[r2SCAN+U] BaSrFe4O8 in P-31m: mean Ba on-site force constant = 55 N/m, mean Sr on-site force constant = 115 N/m, mean Fe on-site force constant = 355 N/m, mean O on-site force constant = 200 N/m
[r2SCAN meta-GGA] RbNa2BO3 in Pmmn: mean Rb on-site force constant = 46 N/m, mean Na on-site force constant = 69 N/m, mean B on-site force constant = 595 N/m, mean O on-site force constant = 270 N/m
[r2SCAN+rVV10] NaCeSe2 in R-3m: mean Na on-site force constant = 27 N/m, mean Ce on-site force constant = 122 N/m, mean Se on-site force constant = 78 N/m
[r2SCAN meta-GGA] Sr2BN2Cl in Pnma: mean Sr on-site force constant = 104 N/m, mean B on-site force constant = 570 N/m, mean N on-site force constant = 341 N/m, mean Cl on-site force constant = 49 N/m
[r2SCAN+U] MgNiTi2O6 in R3: mean Mg on-site force constant = 158 N/m, mean Ni on-site force constant = 182 N/m, mean Ti on-site force constant = 391 N/m, mean O on-site force constant = 219 N/m
[r2SCAN+U] Fe10O11 in P-1: mean Fe on-site force constant = 163 N/m, mean O on-site force constant = 151 N/m
[r2SCAN+rVV10] SrSe2 in I4/mcm: mean Sr on-site force constant = 74 N/m, mean Se on-site force constant = 100 N/m
[r2SCAN+U+rVV10] Rb3CrCl6 in R-3c: mean Rb on-site force constant = 34 N/m, mean Cr on-site force constant = 211 N/m, mean Cl on-site force constant = 66 N/m
[r2SCAN meta-GGA] RbPd2O3 in R-3m: mean Rb on-site force constant = 47 N/m, mean Pd on-site force constant = 384 N/m, mean O on-site force constant = 210 N/m
[r2SCAN+U] Sr4Cr3O9 in P1: mean Sr on-site force constant = 125 N/m, mean Cr on-site force constant = 377 N/m, mean O on-site force constant = 180 N/m
[r2SCAN+rVV10] MnGe2Te4 in R-3m: mean Mn on-site force constant = 99 N/m, mean Ge on-site force constant = 79 N/m, mean Te on-site force constant = 83 N/m
[r2SCAN meta-GGA] MgAl2GeN4 in I-42m: mean Mg on-site force constant = 209 N/m, mean Al on-site force constant = 334 N/m, mean Ge on-site force constant = 455 N/m, mean N on-site force constant = 324 N/m
[r2SCAN+U] Ni2Si(P2O7)2 in C2/c: mean Ni on-site force constant = 186 N/m, mean Si on-site force constant = 790 N/m, mean P on-site force constant = 1040 N/m, mean O on-site force constant = 407 N/m
[r2SCAN meta-GGA] SrCuCrS3 in P2_1/m: mean Sr on-site force constant = 76 N/m, mean Cu on-site force constant = 75 N/m, mean Cr on-site force constant = 157 N/m, mean S on-site force constant = 122 N/m
[r2SCAN+rVV10] Ge2SeS in R3m: mean Ge on-site force constant = 108 N/m, mean Se on-site force constant = 122 N/m, mean S on-site force constant = 103 N/m
[r2SCAN meta-GGA] pyrite iron disulfide in Pa-3: mean Fe on-site force constant = 289 N/m, mean S on-site force constant = 240 N/m